Within DFT-HSE06, BaO3 in Aea2 is found to have a theoretical minimum direct band gap of 4.49 eV.
Within DFT-r2SCAN, Zr2Co2Ga in Immm is found to have a mass density of 7.69 g/cm³, a decomposition energy ΔE$_d$ (compound minus competing phases) of 52 meV/atom, an atomisation energy per atom of 5.13 eV atom⁻¹ and an electronic DOS g(E$_F$) of 0.67 per eV per atom.